Computed values

interface of Si₁₋ₓGeₓ (x = 0.21875) with Si₁₋ₓGeₓ (x = 0.84375) on a (001) Si₀.₇₅Ge₀.₂₅ substrate
functional: HSE06 + spin-orbit coupling
conduction band discontinuity ΔEc (positive if higher in the second layer): 0.292 eV
valence band discontinuity ΔEv (positive if higher in the first layer): -0.643 eV
calculated Eg(first layer): 1.02 eV
calculated Eg(second layer): 0.673 eV

monoclinic LuTaO₄(010) on a monoclinic LuNbO₄(010) substrate
functional: r²SCAN+rVV10
interfacial work of separation: 2.21 J/m²
shortest interatomic distance across the interface: 2.27 Å
interface dipole potential: 0.0608 eV